Computed values

Within rev-vdW-DF2, the reaction TiCpCl3(g) + 7 SiH2I2(g) → TiSi2(s) + 7/2 SiI4(g) + 3/2 SiCl2(g) + 5/2 C2H2(g) + 7 H2(g) (remark: this method missed its lab check, putting depositions too far uphill) is found to have a ΔE_el for the reaction of 7.76 eV, a Gibbs reaction energy at 200 °C, all gases at 1 bar each of 3.71 eV, a Gibbs reaction energy at 300 °C, all gases at 1 bar each of 2.98 eV and a Gibbs reaction energy at 400 °C, all gases at 1 bar each of 2.23 eV.
Within DFT-r2SCAN, interstitial C near the interface of Al2O3 on 4H-SiC(0001) (0.7 Å into the amorphous Al2O3 from interface 1, the Si face, (0001), of 4H-SiC against Al2O3, bonded to 1 C + 3 Si at charge +2, bonded to 4 Si at charge -2) (remark: one site in one model; a metastable level in HSE06; includes a wider rearrangement of the stack; the defect moves or rebonds away from this site; its depth differs with its charge; the same calculation in HSE06 missed its lab check) is found to have a Fermi level above the 4H-SiC VBM at which charge states +1 and 0 have equal formation energy of 0.71 eV.
Within LAK on r2SCAN geometries, a Zn atom (bonded to 4 O; 2.87 Å from the defect) at interstitial H (charge -1; as H on metal; nearest metals Zn at 1.6 Å, Zn at 1.6 Å, Zn at 2.8 Å, Zn at 2.9 Å and Zn at 3.2 Å) in a-GaZnO (Ga:Zn = 1:5) (remark: such values missed their lab check; a learned potential made the glass; usually not the lowest form at this charge; includes a lasting rearrangement of the glass) is found to have a ⁶⁷Zn quadrupolar coupling constant C_Q of 15.6 MHz.
a Si vacancy with added H near the interface of Si2N2O on Si(001) (3.5 Å into the Si from interface 1) was studied in DFT-r2SCAN (remark: one site in one model; a broken-symmetry spin state; not checked against measurements), where its energy change on passivation, with atoms exchanged with H2 molecules and the Fermi level at the centre of the silicon band gap (negative if energy is released) equals -0.94 eV.
an O vacancy near the interface of HfO2/SiO2 on Si(001) (model 2) (2.0 Å into the amorphous HfO2 from interface 3, the second interface of SiO2 with HfO2, at a site bonded to 3 Hf) was studied in DFT-HSE06 (remark: one site in one model), where its net spin polarization N↑ − N↓ in charge state +1 equals 1 μB, its shortest Hf-Hf distance across the vacancy in charge state +1 equals 3.54 Å and its maximum on-site spin moment from Hirshfeld partitioning, on Hf, charge state +1 equals 0.38 μB.
the gas-phase conversion of SiF3OCH3 to SiF2(OCH3)2 via protonolysis by CH3OH with release of HF was studied in PBE0-D3(BJ)//ωB97X-D3(BJ) (remark: the same calculation in ωB97M-V missed its lab check on activation energies), where its H(TS) − H(separated reactants) at 298 K on the singlet (S = 0) surface equals 73.6 kJ/mol.
Within DFT-HSE06, La on Zr's site next to Ta on Zr's site in monoclinic ZrO2 (P21/c) (charge -1, spin 1/2, about C1 symmetry, nucleus: Ta with 7 O at 1.99 to 2.25 Å, part of the defect and with the most spin) (remark: transition-metal guests' couplings missed their lab check; much of the isotropic part may be the PAW potential's error; the PAW potential made test molecules' isotropic parts too large; the orbital term is left out, and may be large; the isotropic part lacks core polarization; in a test radical the isotropic part was over 25% off the all-electron value) is found to have an A(¹⁸¹Ta) principal component (smallest in magnitude) of -319 MHz, an A(¹⁸¹Ta) principal component (intermediate in magnitude) of -421 MHz and a largest-magnitude principal value of A(¹⁸¹Ta) of -566 MHz.
The reaction In-O + H2 → In-H + H-O of one molecule with one In-O bond in a-In2O3 (at one 2.24 Å bond picked as typical, with the attacked In bonded to 6 O, and the leaving O to 4 In at angles of 97°, 99° and 111° to the bond) was studied in PBE0-D3(BJ) on r2SCAN+rVV10 geometries (remark: a learned potential made the glass; reducing the cations instead may be far more favourable), where its calculated zone-centre energy gap of the cell at the reaction's saddle point equals 2.75 eV and its calculated Γ-point electronic gap of the cell in the reaction's final state equals 2.47 eV.
Within RPBE//r2SCAN+rVV10, the etch step (*N)2(*NH)GeF + HCl(g) → (*N)2GeClF···*NH2 (HCl adding across the Ge-N back bond (to *NH); Ge in place of the reacting Si atom) on (0001) face of beta-Si3N4 carrying 6.0 NH2 and 6.0 NH groups per square nanometer (1.50 nm² cell) (remark: r2SCAN+rVV10 missed its lab check on barriers; a higher saddle may lie on the way; a proton is already shared or passed in the adsorbed state) is found to have an activation energy from the adsorbed state of 1.25 eV.
an O vacancy near the interface of amorphous La2O3 on amorphous SiO2 (1.6 Å into the amorphous SiO2 from interface 1, at a site bonded to 2 Si) was studied in TASK (remark: one site in one model; shallow levels aren't counted; the defect moves or rebonds away from this site), where its equilibrium charge state for E_F = E_VBM of a-La2O3 equals 2 e and its thermodynamically stable charge state for E_F at the a-La2O3 CBM equals 0.00 e.
Within DFT-r2SCAN, an O atom (bonded to 3 Ga; 3.76 Å from the defect) at an O vacancy holding two H (charge +2; as one H on metal and a hydroxyl; the missing O was bonded to 3 Ga; nearest metals Ga at 1.7 Å, Ga at 2.1 Å, Ga at 2.9 Å, Ga at 3.3 Å and Ga at 3.4 Å) in amorphous Ga2O3 (remark: such values missed their lab check; a learned potential made the glass) is found to have a ¹⁷O quadrupole coupling C_Q (eQV_zz/h) of 4.65 MHz and an electric field gradient asymmetry parameter of 0.50.
Within ωB97M-V/SMD//B3LYP-D4, the aqueous cleavage of the Ge-Ge bond of GeH3-GeH3 (a cluster model of germanium) by acid hydrolysis with H3O⁺ (3 further explicit waters, etchant at 1 mol/L, direct path with no adduct) (remark: this method missed its lab check; ωB97M-V's barriers for Ge and SiGe are far above those from measured etch rates) is found to have a Gibbs free energy of activation ΔG‡ at 25 °C for the greatest climb from the reactants or any previously reached minimum of 192.7 kJ/mol, a log10(k_Eyring/s⁻¹) per bond at 25 °C with 1 mol/L etchant of -21.0 and a per-bond log_10(k_TST/L mol⁻¹ s⁻¹) at 25 °C in the dilute limit of -21.0.
Within DFT-r2SCAN, perfect 60° dislocation with an interstitial W at its core, in cubic Si (Fd-3m, cubic) (Burgers vector 1/2⟨110⟩, line along ⟨110⟩, glide plane (111), core structure: glide set, with a 5/7 ring and its core atoms paired along the line, one defect per 15.4 Å of line) (remark: this method missed its lab check) is found to have a binding energy to the dislocation (positive = attractive) at a Fermi level 0.21 eV above the VBM of 0.54 eV and a binding energy to the dislocation (positive = attractive) at a Fermi level 0.34 eV above the VBM of 0.54 eV.
Within r2SCAN+rVV10, one H2O molecule in a-ZrSiO4 (remark: not checked against measurements; a learned potential made the glass; for the intact gas, which may also react with the glass; in some cells one of the path's saddles is unconfirmed, so the barrier may be too low, or a lower path may be missing) is found to have a gas permeation barrier, taken as the maximum insertion energy along the easiest path through the glass with respect to the free gas (median of 5 supercells) of 0.47 eV, a median ZPE-corrected permeation barrier over 5 cells, from the free gas to the highest point of the easiest path through the amorphous network of 0.59 eV, a median migration energy E_m of 5 model cells (deepest site to the peak of the lowest-barrier path across the glass) of 1.61 eV and a median ZPE-corrected diffusion barrier over 5 cells, from the most stable site to the highest point of the easiest path through the amorphous network of 1.63 eV.
Within HISS, Cu_Al in alpha-Al2O3 (net spin 2 μB at charge 0 and 1 μB at charge -1) is found to have a ΔQ (0/-1) of 1.49 amu^½ Å and a largest shift in atomic position between the relaxed 0 and -1 charge states of 0.11 Å.
Within rev-vdW-DF2, an ordered monolayer of the thiol C12H10S (R-SH → RS* + ½ H2, R = biphenyl-4-yl) on bare Al(111) (3.63 molecules per nm², 1 per cell) (remark: this kind of calculation missed its lab check; such tilts were far too large) is found to have a chain tilt with respect to the substrate normal of 43 degrees.
Within RPBE on rescaled r2SCAN geometries, a free-standing 0.73 nm thick (100) film of PtAl (P213) (6 atomic layers, both faces Al/Pt-terminated and cut 0.92 Å above the next Al/Pt layer, with 4.2 N atoms/nm² adsorbed in an ordered layer on the top face, 300 K, current along the more conductive in-plane <100> axis) (remark: not checked against measurements) is found to have a conductance per unit width in the ballistic limit (Fermi energy shifted by -0.2 eV) of 3.18 G₀/nm, a conductance per unit width in the ballistic limit (Fermi energy shifted by -0.1 eV) of 3.02 G₀/nm, a conductance per unit width in the ballistic limit (Fermi energy shifted by +0.1 eV) of 3.70 G₀/nm and a conductance per unit width in the ballistic limit (Fermi energy shifted by +0.2 eV) of 2.91 G₀/nm.
Within PBE0-D3(BJ)/SMD//B3LYP-D4, the Si–Br bond-breaking reaction of Si(SiH3)3–Br, a cluster model for Si following halogen-based etching, with HF2⁻(aq) (4 further explicit waters, etchant at 1 mol/L, associative path) (remark: this method missed its lab check; no saddle was found, so a constrained structure stands in for it) is found to have a ΔG_TS2 relative to the free reactants (Si-Br breaking, T = 25 °C) of -5.8 kJ/mol.
Within DFT-HSE06, Zr_Hf in o-HfO2 (Pca21, orthorhombic) (net spin 0 μB at charge 0 and 1 μB at charge -1) (remark: from an extrapolated curve; such values missed their lab check) is found to have a reorganisation energy λ for q = -1, starting at the q = 0 equilibrium geometry of 0.75 eV and a Huang–Rhys factor S for relaxation in charge state -1 from the geometry of charge state 0 of 17.
an O vacancy with 2 N in place of 2 O beside it near the interface of orthorhombic Hf0.5Zr0.5O2(100) on amorphous SiO2 (0.3 Å into the orthorhombic Hf0.5Zr0.5O2 from interface 1) was studied in TASK (remark: one site in one model; a metastable level in HSE06; the defect moves or rebonds away from this site; a nearby site is lower; a lower state of another sort isn't counted; includes a wider rearrangement of the stack; the same calculation in HSE06 missed its lab check), where its Fermi energy, from the orthorhombic Hf0.5Zr0.5O2 VBM, at which charge states +5 and +4 are equally stable equals 1.69 eV.
Within DFT-r2SCAN, GaAs (F-43m) with Cl on 3.12% of the As sites (6.9×10²⁰ cm⁻³) (periodic array of neutral dopants, at the undoped r2SCAN lattice, site symmetry mm2, no spin-orbit coupling) (remark: not checked against measurements) is found to have an E_V(doped) − E_V(undoped) with the host cores aligned of -0.063 eV, a spectral weight retained by the valence band edge of 88 %, a Cl-projected weight of the valence-band edge of 0.9 %, a ΔE_C on doping (host-core aligned) of 0.070 eV, a spectral weight P_Km(k) of the conduction band edge state of 77 % and a Cl-projected weight of the conduction-band edge of 0.1 %.
Within TASK on r2SCAN geometries, GaAs (F-43m) with Hg on 6.25% of the Ga sites (1.4×10²¹ cm⁻³) (periodic array of neutral dopants, at the undoped r2SCAN lattice, no spin-orbit coupling) (remark: not checked against measurements) is found to have a L-valley offset from the conduction band edge in the undoped material of 0.340 eV and a change from undoped to doped in the band-edge-referenced energy of the L conduction valley of 0.017 eV.
Ni_Mg in cubic MgZn7Se8 (F-43m, cubic) (an ordered alloy) was studied in DFT-HSE06 (remark: this method missed its lab check), where its maximum stable charge state, q_max equals 0.00 e and its q_min (lowest stable charge state) equals -1 e.
Within harmonic transition-state theory on RPBE//rev-vdW-DF2, the reaction SiH3Cl* → SiH3* + Cl* on Si-terminated NiSi2(111) precovered with 7.8 CO per nm² (1.15 nm² cell) (remark: the layer has a lower arrangement that the search missed; the surface itself rearranges; counts from the reactant's rearranged layer; the top may be too high, as its layer is in a higher form than the reactant's; the layer is metastable) is found to have a log₁₀ of the reaction probability per gas-surface collision at 300 °C, without blocking by the layer of -16.6.